Computed values

Task: estimate the r2SCAN result for Dion–Jacobson layered perovskite CsSr2Nb3O10.
Answer: magnetic moment 0.00 μB per atom

Q: What does PBEsol give for monoclinic Y2GaSn [P2_1/m, No. 11]?
A: The magnetic moment is 0.00 μB per atom.

Task: estimate the r2SCAN result for La4Pt3Ga [Pmm2].
Answer: magnetic moment 0.00 μB per atom

Task: estimate the r²SCAN+rVV10 result for Cs3Ag2F6 [I4/mmm].
Answer: magnetic moment 0.00 μB per atom

Q: What does r²SCANh give for Hg4ZnSe5 [R3m]?
A: The magnetic moment is 0.00 μB per atom.

Task: estimate the HSE06 result for Pb7Ni8ZrI8O48 [C2] (remark: the magnetic order is undecided).
Answer: magnetic moment 0.00 μB per atom

Q: What does r2SCAN give for cubic MgPd6In [Fm-3m, No. 225]?
A: The magnetic moment is 0.00 μB per atom.

Task: estimate the r2SCAN result for monoclinic Cu3InO6 [C2/m, No. 12].
Answer: magnetic moment 0.00 μB per atom

Task: estimate the r²SCAN+rVV10 result for orthorhombic AlOI [Pca2_1, No. 29].
Answer: magnetic moment 0.00 μB per atom

Q: What does HSE06 give for monoclinic Sr2MnTeO6 [P2_1/c, No. 14]?
A: The magnetic moment is 0.00 μB per atom.

Q: What does r2SCAN give for rhombohedral Sc2Fe3Au [R-3m, No. 166]?
A: The magnetic moment is 0.99 μB per atom.

Task: estimate the r2SCAN result for TiAu3 [Pmmn].
Answer: magnetic moment 0.00 μB per atom